Compound & Space group & Theory & Theoretical direct band gap [eV] & Theoretical E_gap with SO coupling [eV] \\
\hline
CdAl4S7 & Pmn21 & HSE06 & 3.92 & 3.81 \\